First-principles data

According to PBEsol ΔSCF on r2SCAN+rVV10 geometries, a C atom (in C2H5Al; bonded to 2 H and Al, and to 3 Ta of the surface) of reacted AlMe3 (split into C2H5Al (on Ta), H (on Ta) and CH3 (on Ta)) on Ta(110) (clean surface) (coverage 0.81 per nm²) (remark: its lab check passed, but had no case like this; other products may be lower) has a C 1s binding energy (referenced to the Fermi level, calibrated to one measured line) of 283.65 eV. According to r2SCAN ΔSCF on r2SCAN+rVV10 geometries, a C atom (bonded to 3 C) of intact adsorbed Pt(MeCp)Me3 on bare Ge(100), with buckled dimers (p(2×2)) (coverage 0.78 per nm²) (remark: its lab check passed, but had no case like this; partly dissociated, with a bond stretched by over 18%; at best metastable, as a reacted form is lower; less sure, as electrons probably drifted into a level that the hole pulls down) has a C 1s core-level binding energy (CLBE, from the surface's pre-adsorption vacuum level, aligned to one measured peak) of 289.28 eV. According to r2SCAN ΔSCF on r2SCAN+rVV10 geometries, a C atom (in CH3S; bonded to 3 H and S) of reacted MeSH (split into CH3S (on Zr) and H (on O)) on bare monoclinic ZrO2(-111) (coverage 0.75 per nm²) (remark: its lab check passed, but had no case like this; other products may be lower) has a C 1s core-level binding energy (CLBE, from the surface's pre-adsorption vacuum level, aligned to one measured peak) of 290.07 eV. According to RPBE ΔSCF on r2SCAN+rVV10 geometries, a C atom (bonded to O and 3 C; one of 4 alike) of intact adsorbed Hf(OtBu)4 on Ru(0001)-p(2×2)-O (θ = 1/4, hcp sites) (coverage 0.57 per nm²) (remark: its lab check passed, but had no case like this; a bond of the surface opens) has a C 1s binding energy (referenced to the Fermi level, calibrated to one measured line) of 286.20 eV. According to PBEsol ΔSCF on r2SCAN+rVV10 geometries, a C atom (bonded to 2 C and N) of intact adsorbed aniline on pristine (101) facet of anatase TiO2 (coverage 0.86 per nm²) has a C 1s core-level binding energy (CLBE, from the surface's pre-adsorption vacuum level, aligned to one measured peak) of 291.29 eV. At the r2SCAN ΔSCF on r2SCAN+rVV10 geometries level, a C atom (in C4H10AlO; bonded to H, O and 2 C) of the adsorbed product of the step O-H* + AlMe2(OiPr) → O-AlMe(OiPr)* + CH4 on amorphous SiO2 with 4.1 OH per nm² (coverage 0.69 per nm²) (remark: its lab check passed, but had no case like this; one small patch, and a learned potential made the glass; the surface is metastable, as it has a lower form; the product may have lower forms) shows a C 1s core-level binding energy (CLBE, from the surface's pre-adsorption vacuum level, aligned to one measured peak) of 291.93 eV. At the HSE06 ΔSCF on r2SCAN+rVV10 geometries level, a C atom (in C11H10Co2O5; bonded to O and Co; one of 4 alike) of the adsorbed product of the step CCTBA → CO* + C11H10Co2O5* (CCTBA dissociates at its Co-C bond) on HfO2(-111) (monoclinic, clean surface) (coverage 0.76 per nm²) (remark: its lab check passed, but had no case like this; the product may have lower forms; less sure, as electrons probably drifted into a level that the hole pulls down) shows a C 1s core-level binding energy (CLBE, from the surface's pre-adsorption vacuum level, aligned to one measured peak) of 292.95 eV. At the r2SCAN ΔSCF on r2SCAN+rVV10 geometries level, a C atom (in CH3AlClO3; bonded to 2 H, O and Al) of the adsorbed product of the step O-AlMeCl* + O3 → O-AlCl(CH2-OOOH)* (earlier: AlMe2Cl monomer binds at O-H and loses Me as CH4) on hydroxylated alpha-phase Al2O3 (0001) with 15.3 × 10¹⁴ bridging OH groups per cm² (coverage 0.73 per nm²) (remark: its lab check passed, but had no case like this; the product may have lower forms) shows a C 1s core-level binding energy (CLBE, from the surface's pre-adsorption vacuum level, aligned to one measured peak) of 288.89 eV. According to r2SCAN ΔSCF on r2SCAN+rVV10 geometries, a C atom (bonded to O and Co; one of 2 alike) of intact adsorbed Co(CO)3(NO) on (111) surface of iridium with 25% of its fcc hollows occupied by oxygen in a 2×2 superstructure (coverage 0.98 per nm²) (remark: its lab check passed, but had no case like this; partly dissociated, with a bond stretched by over 18%; at best metastable, as a reacted form is lower) has a C 1s binding energy (referenced to the Fermi level, calibrated to one measured line) of 286.06 eV. According to r2SCAN ΔSCF on r2SCAN+rVV10 geometries, a C atom (in C4H11NSi; bonded to 2 H and C, and to 3 Mo of the surface) of reacted SiH3(NEt2) (split into C4H11NSi (on Mo) and 2 × H (on Mo)) on Mo(110) (clean surface) (coverage 0.89 per nm²) (remark: its lab check passed, but had no case like this; other products may be lower) has a C 1s binding energy (referenced to the Fermi level, calibrated to one measured line) of 284.49 eV. According to r2SCAN ΔSCF on r2SCAN+rVV10 geometries, a C atom (in C12H29N3Ta; bonded to 3 H and C; one of 7 alike) of the adsorbed product of the step O-H* + Ta(NtBu)(NEt2)3 → O-Ta(NtBu)(NEt2)2* + HNEt2 on hydroxylated hexagonal La2O3(0001), with 10.0 OH per nm² (coverage 0.83 per nm²) (remark: its lab check passed, but had no case like this; one of several forms of this termination; the surface is metastable, as it has a lower form; the product may have lower forms; a little less sure, as it converged slowly) has a C 1s core-level binding energy (CLBE, from the surface's pre-adsorption vacuum level, aligned to one measured peak) of 288.30 eV. According to PBEsol ΔSCF on r2SCAN+rVV10 geometries, a surface C atom (bonded to H and 3 Si; level with the adsorbate-free surface's top heavy atom) beside reacted MeOH (split into CH3O (on Si) and H (on C)) on clean (11-20) surface of the 4H polytype of SiC (coverage 0.93 per nm²) (remark: other products may be lower) has a C 1s core-level binding energy (CLBE, from the surface's pre-adsorption vacuum level, aligned to one measured peak) of 288.98 eV and an E_B(C 1s) − E_B(substrate C 1s) of 0.88 eV. According to RPBE ΔSCF on r2SCAN+rVV10 geometries, a C atom (bonded to O and Mo, and to 2 Si and Ti of the surface; one of 2 alike) of intact adsorbed Mo(CO)6 on clean C54-TiSi2(001) slab (coverage 0.64 per nm²) (remark: its lab check passed, but had no case like this; the thin slab distorts; the surface is metastable, as it has a lower form; at best metastable, as a reacted form is lower) has a C 1s binding energy (referenced to the Fermi level, calibrated to one measured line) of 284.22 eV. At the HSE06 ΔSCF on r2SCAN+rVV10 geometries level, a C atom (in a molecule with no bond to the surface; bonded to 2 H and 2 C; one of 4 alike) of intact adsorbed HexSH on (2×1)-reconstructed Si(100) surface with one Si–OH and one Si–H per dimer, all Si–OH on the same side of the row (coverage 0.85 per nm²) (remark: its lab check passed, but had no case like this; the surface is metastable, as it has a lower form) shows a C 1s core-level binding energy (CLBE, from the surface's pre-adsorption vacuum level, aligned to one measured peak) of 289.20 eV. According to HSE06 ΔSCF on r2SCAN+rVV10 geometries, a C atom (bonded to 3 H and N; one of 6 alike) of intact adsorbed Ga(NMe2)3 on amorphous InGaZnO4 with 6.9 OH groups/nm² (coverage 0.86 per nm²) (remark: its lab check passed, but had no case like this; one small patch, and a learned potential made the glass; the surface is metastable, as it has a lower form; a bond of the surface opens) has a C 1s core-level binding energy (CLBE, from the surface's pre-adsorption vacuum level, aligned to one measured peak) of 290.72 eV. At the HSE06 ΔSCF on r2SCAN+rVV10 geometries level, a C atom (bonded to 2 H, C and Zn; one of 2 alike) of intact adsorbed ZnEt2 on OH-terminated MgO(111) with a bridging OH density of 13.1 nm⁻² (coverage 1.09 per nm²) (remark: its lab check passed, but had no case like this) shows a C 1s core-level binding energy (CLBE, from the surface's pre-adsorption vacuum level, aligned to one measured peak) of 286.75 eV.